Se10Ta3V (space group Amm2), pressure: 0.5 GPa / r²SCAN / lattice parameter a 8.632 Å / unit cell dimension b 8.674 Å / cell length c 11.80 Å / ρ 5.200 g/cm^3 / average nearest-neighbor distance 2.359 Å / shortest bond length from Se to its first coordination sphere 2.268 Å
Pt3Ge (space group C2/m), at 6 GPa / GGA-PBE / mean atomic volume 15.3 Å^3/atom
Fe8CuNi3 (space group P-3m1) / GGA-PBEsol / magnetic moment per atom 1.79 μB/atom
ordered Hg0.5Zn0.5S0.75Se0.25 (space group P3m1) / SevenNet-0 (machine-learned potential) (remark: without LO-TO splitting) / highest-frequency Γ mode without LO–TO splitting 296 cm-1
Ir3Pt (space group Pm-3m) / r²SCAN / density of electronic states g(E) within roughly 0.2 eV on either side of the Fermi level 1.209 states/eV per atom / GH 184.0 GPa / aggregate Young's modulus Y (VRH) 469.8 GPa / second-order elastic constant C11 546.3 GPa / second-order elastic constant C12 252.2 GPa / second-order elastic constant C44 213.8 GPa
ordered Hf1.5Zr1.5C2 (space group P3m1) / GGA-PBE (remark: doubtful: it includes the strain energy of another functional's geometry) / formation energy from the elements -0.78 eV/atom
Mn2NiSe4 (space group Fd-3m) / GGA-PBE (remark: doubtful) / density of electronic states g(E) within roughly 0.4 eV on either side of the Fermi level 0.558 states/eV per atom / DOS spin polarization near EF 21.95 % / max. atomic spin moment ms 3.192 Bohr magnetons
hcp Cu (space group P63/mmc) / GGA-PBE / density of electronic states g(E) within roughly 0.2 eV on either side of the Fermi level 0.328 states/eV per atom / mean Fermi velocity ⟨vF⟩ 10.11 10⁵ m/s
Hf2Co3Pt3B2 (space group P4mm) / MACE-MPA-0 (machine-learned potential) / mean atomic volume 13.4 Å^3/atom
Ga7CCl12 (space group R-3) / PET-MAD-S 1.6 (machine-learned potential) (remark: without LO-TO splitting) / highest-frequency Γ mode without LO–TO splitting 284 cm-1
Ti2GeO6 (space group C2) / MACE-MPA-0+D3(BJ) (machine-learned potential) / bulk elastic modulus 14 GPa
CuPt-ordered AlGaAs2 (space group R3m) / GGA-PBE / ρ 4.329 g/cm^3 / average nearest-neighbor distance 2.484 Å
ordered W0.75Mo0.25S1.75Se0.25 (space group P3m1), under uniaxial strain of -0.5% in the [1-100] direction / MACE-MPA-0+D3(BJ) (machine-learned potential) / strain energy 0.344 meV per atom / axial stress under uniaxial loading (tensile positive) -1.222 GPa
ordered CaBr1.5Cl0.5 (space group Pm), under uniaxial strain of -1.2% in the [001] direction / GGA-PBEsol / strain energy 0.262 meV per atom / axial stress under uniaxial loading (tensile positive) -0.194 GPa
zirconium silicate (ZrSiO4) (space group P2) / GGA-PBEsol / calculated direct band gap 4.778 eV
O4TaW (space group Pmmm) / SCAN (remark: doubtful: it includes the strain energy of another functional's geometry) / formation energy from the elements -2.36 eV/atom